Calculated properties

We ran DFT (LDA) on a CuInP2S6-type monolayer of CuInP2S6 at the transition state of uniform reversal with its dipole opposite to the polar form's (the polar form is taken with its dipole pointing up, in an applied vertical field D/ε0, positive upward, atoms held fixed) (remark: not checked against measurements) and found that its energy relative to its polar form at -2 V/nm is 201.13 meV per 10-atom cell, its energy relative to its polar form at -1 V/nm is 207.70 meV per 10-atom cell, its energy relative to its polar form at -0.4 V/nm is 211.72 meV per 10-atom cell, its energy relative to its polar form at 0 V/nm is 214.43 meV per 10-atom cell, its energy relative to its polar form at 0.4 V/nm is 217.17 meV per 10-atom cell and its energy relative to its polar form at 1 V/nm is 221.33 meV per 10-atom cell.